Simulation summary

Formula  Space group  System  Functional  Remark  Result
Co/Mo(110), single adatom at a close-packed step  -  -  transition-state theory on RPBE with r²SCAN+rVV10's prefactor  the same calculation in r2SCAN+rVV10 missed its lab check on barriers; functionals disagree on its spin  Γ_hop per path on the terrace at 25 °C 35000 s⁻¹; Γ_hop per path on the terrace at 100 °C 1.3e+06 s⁻¹; Γ_hop per path on the terrace at 250 °C 8.4e+07 s⁻¹; Γ_hop per path on the terrace at 400 °C 8.3e+08 s⁻¹
gas-phase reaction Pt(C5H4CH3)(CH3)3 + HBr → Pt(CH₃)₃Br + C5H5CH3  -  MeCpH: 1-methylcyclopentadiene  ωB97X-D3(BJ)  -  activation entropy ΔS‡ at 298 K and 1 bar for the singlet pathway from isolated reactants -152.8 J/(mol K); ZPVE term in the enthalpy barrier for the singlet channel with respect to infinitely separated reactants 6.8 kJ/mol
the reaction Ni(EtCp)2(g) + 28 H2O(g) → Ni(s) + 14 CO2(g) + 37 H2(g)  -  -  ωB97M(2) with measured sublimation enthalpies  the same calculation in ωB97M-V missed its lab check  heat of reaction at 298 K (ΔH) 11.49 eV
polar orthorhombic (Pca21) HfO2 with Y on 6.25% of the cation sites and compensating vacancies on 1.56% of the O sites  -  clamped to the polar phase's (001) plane at -3% biaxial strain, in its own lowest orientation, one quasi-random Hf30Y2O63 cell  r2SCAN  not checked against measurements  shortest pseudocubic lattice parameter 4.894 Å; intermediate pseudocubic lattice constant 5.103 Å; long-axis lattice parameter of the pseudocubic cell 5.320 Å
amorphous Ga-Zn-O with Ga:Zn = 1:5  -  Ga atom (neighbours O at 1.82, 1.83, 1.87 and 1.89 Å; nearest metal Zn at 2.63 Å), melt-quench model no. 5, without defects  HSE06 ΔSCF on r²SCAN geometries  not checked against measurements; a learned potential made the glass  Ga 2p core-level binding energy shift relative to the Ga average in the defect-free film 0.02 eV
OH-terminated α-cristobalite SiO₂(101) bearing 4.9 single Si–OH groups per square nanometer  -  C atom (in a molecule with no bond to the surface; bonded to 3 H and Si) of intact adsorbed SiHMe(OEt)2, adsorbed at an areal density of 0.61/nm²  r²SCAN on r²SCAN+rVV10 geometries  -  Bader charge on C in the ground state -0.78 e; Q_Bader of C (final state, incl. core-hole charge) -1.45 e; adsorbate's uptake of Bader electrons in response to core ionisation (overstates the charge transfer) 0.04
zb-GaN:Sr,Sn with Sr on 12.5% and Sn on 12.5% of cation sites  -  fully relaxed, single Ga₃₆Sr₆Sn₆N₄₈ SQS  HSE06 on r²SCAN+rVV10 geometries  not checked against measurements  relative energy with respect to the wurtzite phase 23.6 meV per formula unit
homogeneous gas-phase reaction of CrO₂Cl₂ with SiH₃N(CH₃)₂ producing CrO₂(N(CH₃)₂)Cl with release of SiH₃Cl  -  -  ωB97M-V//ωB97X-D3(BJ)  not checked against measurements  ΔH of reaction at 298 K -66.2 kJ/mol; Gibbs free energy of the products relative to the reactants at 100 °C and 1 bar -62.4 kJ/mol; Gibbs free energy of the products relative to the reactants at 200 °C and 1 bar -60.9 kJ/mol; Gibbs free energy of the products relative to the reactants at 300 °C and 1 bar -59.4 kJ/mol; Gibbs free energy of the products relative to the reactants at 400 °C and 1 bar -57.8 kJ/mol
the gas-phase abstraction RuF5 + GeH3 → RuF4 + GeH3F  -  -  ωB97X-D3(BJ)  -  Hirshfeld partial charge on the Ru atom of the first product 0.99 e; new Ge–F bond length in the second product 1.75 Å; second-product Mayer bond order for the newly created Ge–F bond 0.92; Hirshfeld atomic charge of Ge in the second reaction product 0.41 e
the gas-phase ligand exchange Ti(CH3)2I2 + Al(CH3)3 → Ti(CH3)3I + Al(CH3)2I  -  -  PW6B95-D3(BJ)//ωB97X-D3(BJ)  not checked against measurements  ΔH of reaction at 298 K 20.9 kJ/mol
InGaZnO4 (R3m) with Nb on 4% of the Ga sites (4.9×10²⁰ cm⁻³)  -  crystal with Ga and Zn in separate layers, periodic array of neutral dopants, at the undoped r2SCAN lattice, site symmetry m, no spin-orbit coupling  TASK on r²SCAN geometries  not checked against measurements  number of free electrons per dopant atom 2
MFM capacitor at V = 0 (film: Pca21 Hf₀.₅Zr₀.₅O₂ (001), both electrodes: TiB₂ (0001) with B termination)  -  film thickness 8 cation planes, chemically ordered alloy, AlB₂-structured TiB₂ strained in-plane to match the film, atomically sharp interfaces, single-domain state, P measured from cubic fluorite  LDA on r²SCAN+rVV10 geometries  the same calculation in HSE06 missed its lab check  EC − EF at the interface that the polarisation points towards 2.64 eV; hole barrier Φh at the interface with positive bound polarization charge 1.41 eV
gallium(III) arsenide  -  Ga antisite on the As site (GaAs), ground-state configuration in each charge state  DD-r²SCAN  -  defect relaxation volume in charge state -2 at EF = E_VBM 6.1 Å³; ΔV_rel (q = -2, EF = EC) -30.4 Å³; biaxial strain coefficient of the formation energy ((001) plane, tensile strain positive) in charge state -2, Fermi energy at the valence-band maximum -33 meV/%; strain derivative of the defect formation energy under uniaxial tension along [110], charge state -2, Fermi level at the VBM -16 meV/%
reaction Ir(MeCp)(chd)* → Ir(cyclo[CH2CHCHCHCHCH])(MeCp)* + H* on Ir(111)  -  chd: 1,3-cyclohexadiene  harmonic transition-state theory on r²SCAN+rVV10//rev-vdW-DF2  the same calculation in rev-vdW-DF2 missed its lab check on barriers; an adsorbate's ring lies on the surface, and has nearly left its metal  base-10 logarithm of the per-site reverse rate constant in s⁻¹ at 300 °C and unit coverages -18.6
iridium dioxide  P4₂/mnm  Cl bound to the Ir vacancy, vacancy creation plus Cl insertion beside 4 O, HCl dissociating to supply Cl and give off H₂, removed Ir at the pure element's chemical potential  r2SCAN  not checked against measurements  solution energy E_sol excluding zero-point energy 7.10 eV; zero-point-corrected energy of solution ΔE_sol 7.10 eV
gas-phase dissociative electron attachment e⁻ + Mg(OH)(hfac) → Mg(hfac) + OH⁻  -  hfac: hexafluoroacetylacetonato  ωB97M-V//ωB97X-D3(BJ)  not checked against measurements  0 K thermochemical limit for the reaction 3.18 eV
P vacancy (V_P) near the heterojunction of pseudomorphic In₀.₅Ga₀.₅As with InP(001)  -  2.3 Å deep in InP, measured from interface 1, 4-fold coordinated by In  HISS  one site in one model; a metastable level in HSE06; the same calculation in HSE06 missed its lab check  Fermi level position above the In₀.₅Ga₀.₅As VBM where the stable charge state changes between +3 and +2 0.14 eV; Fermi level position above the In₀.₅Ga₀.₅As VBM where the stable charge state changes between 0 and -1 0.76 eV
gallium(III) nitride  -  Al–Be complex (AlGa–BeGa), charge 0, spin 1/2, about Cs symmetry, nucleus: Al with 4 N at 1.88 to 1.90 Å, part of the defect, 1.89 Å from the atom with the most spin  HSE06  the isotropic part lacks core polarization  smallest-magnitude principal value of the ²⁷Al hyperfine tensor -25.7 MHz; aluminum-27 A-tensor principal value ranked second by magnitude -28.7 MHz; largest-magnitude principal component of A(²⁷Al) -29.5 MHz
O₂ on CH₃-precovered Ru(0001) (5.9 CH₃/nm²)  -  slab area 1.02 × 10⁻¹⁴ cm² per cell  optB88-vdW//rev-vdW-DF2  the same calculation in rev-vdW-DF2 missed its lab check on clean surfaces; an adsorbed state may be short-lived  adsorption energy (negative values indicate binding) -2.51 eV
the reaction HCl* → Cl* + H* on Ru/Si-terminated CsCl-type RuSi(110) precovered with 3.1 Cl per nm²  -  0.97 nm² cell  rev-vdW-DF2  this method missed its lab check on clean surfaces' barriers; any barrier to entering the layer is left out  apparent activation barrier, referenced to the gas-phase reactant -0.19 eV
Cd-substituted perovskite SrZrO₃ (1 Cd on Sr sites per 8 formula units)  -  zero-stress geometry, space group Pm, pseudocubic axes labelled so that a ≤ b ≤ c  LDA  not checked against measurements; includes local shifts around the defects  average polar displacement of Zr along a 0.015 Å; average polar shift of Zr in the b direction 0.004 Å; polar displacement parallel to c averaged over zirconium sites 0.000 Å
amorphous In2O3  -  In atom (bonded to 5 O at 2.06 to 2.25 Å), defect-free, quenched sample 5  HSE06 on r²SCAN geometries  such values missed their lab check, which had only other elements; a learned potential made the glass  quadrupole coupling constant C_Q of ¹¹⁵In 256 MHz
As-doped HfS₂ (P3̅m1), 1.04% As_S, 3.1×10²⁰ cm⁻³  -  bulk layered material, ordered neutral dopants, lattice constants fixed at pristine r2SCAN+rVV10 values, SOC neglected  TASK on r²SCAN+rVV10 geometries  not checked against measurements  computed mean energy of the lowest minority-spin impurity band in the gap above the valence band edge 0.15 eV; computed minimum energy of the lowest spin-minority impurity band in the band gap, measured from the valence band maximum 0.06 eV; computed top of the lowest minority-spin impurity band in the gap above the valence band edge 0.30 eV; filling of the lowest minority-spin impurity-derived band between the VBM and CBM 100 %; localisation on the As atom of the lowest minority-spin in-gap impurity band 30 %; percentage of the lowest-energy minority-spin dopant-induced gap band residing on atoms next to arsenic 18 %
reaction of the F⁻ anion with SiH₂(GeH₃)–GeH₃ (model compound for SiGe) that cleaves the Si–Ge linkage in water  -  1 M etchant, 4 more waters treated explicitly, associative channel  ωB97M-V/C-PCM//B3LYP-D4  this method missed its lab check; ωB97M-V's barriers for Ge and SiGe are far above those from measured etch rates  Gibbs free energy barrier at 25 °C (largest rise from the reactants or any preceding minimum) 66.6 kJ/mol; log₁₀(k_TST/s⁻¹) per bond (25 °C, [etchant] = 1 M) 1.1
β-Si₃N₄ (0001) facet functionalized with OH at 6.0/nm² and NH at 6.0/nm²  -  Al atom (bonded to 2 C and Cl, and to O of the surface) of intact adsorbed AlMe2Cl, adsorbed at an areal density of 0.67/nm²  HSE06 ΔSCF on r²SCAN+rVV10 geometries  not checked against measurements; the surface is metastable, as it has a lower form; a bond of the surface opens  Al 2p3/2 core-level shift (CLS) referenced to Al coordinated by 2 C and Cl in the free AlMe2Cl molecule -2.47 eV
interstitial H in amorphous In-Sn-O with an In/Sn atomic ratio of 9/1  -  -  r2SCAN  a learned potential made the glass; probably too shallow; leaves out levels buried in the valence band  standard deviation over sites of the occupied Kohn-Sham level of H, charge -1 0.19 eV
SnS-type Sn₂STe monolayer, SnS side up and SnTe side down  -  polar shift rotated to zigzag, polar-phase lattice parameters  PBEsol  not checked against measurements  relative energy (polar phase set to zero) 59.75 meV per 4-atom cell
diamond-cubic Ge  Fd-3m  Si on Ge's site next to interstitial Li, at the measured lattice, charge +1, C2v symmetry, local vibrational mode: the 2nd highest of 6  RPBE  -  harmonic frequency calculated in the 64-atom host supercell with one k-point 391 cm-1
the reaction SiH4* → SiH3* + H* on Si-terminated NbSi2(10-12) precovered with 7.8 CH3O per nm²  -  1.53 nm² cell  r²SCAN+rVV10//rev-vdW-DF2  the same calculation in rev-vdW-DF2 missed its lab check on clean surfaces' barriers; the surface itself rearranges; the layer rearranges into a higher form than its reference, and a lower one may exist; no saddle was found on the path  maximum energy along the proposed path relative to the separately adsorbed products 0.52 eV; E_max(proposed path) − E(gas-phase reactant) 0.35 eV
clean β-Mo₂N (001) surface  -  ordered monolayer of the carboxylic acid C7H6O2 (R-COOH → RCOO* + ½ H2, R = phenyl), surface density 3.69 molecules per nm², 2 in each cell  BEEF-vdW on rev-vdW-DF2 geometries  not checked against measurements; r2SCAN+rVV10's magnetism here may be an artefact; the uncoated surface has a lower, rebuilt form  monolayer formation energy per molecule from the uncoated substrate and the vapor (negative values favorable) -2.40 eV
excess hydrogen atom in a-Ti₄₂C₁₇N₄₁  -  in one cell, at the most stable site, with nearby atoms N 1.02, C 2.06, N 2.11 Å away, without zero-point energy  PBEsol on rescaled r²SCAN geometries  not checked against measurements; a learned potential made the glass  solution energy E_sol at the lowest-energy site (per atom, referenced to H₂ gas) -0.71 eV
diamond (carbon)  -  substitutional Ba (BaC), charge state -2, free-carrier scattering neglected  PBEsol (partly with r²SCAN force constants) + T-matrix and Boltzmann transport  the same calculation in r2SCAN missed its lab check on dopants that give free carriers; rough, as it's largely extrapolated to long waves; from a small supercell, whose images affect the defect strongly  lattice part of the thermal conductivity at room temperature with 1 × 10²¹ defects per cm³ 81.7 W/mK